Simulation summary

TM run on YRu2SiP (I4mm, No. 107) finished: computed band gap = 0.0 eV
HSE run on beta-SrBr2 (Fm-3m, No. 225) finished: lowest optical phonon at the zone centre (negative if imaginary) = 99.99 cm⁻¹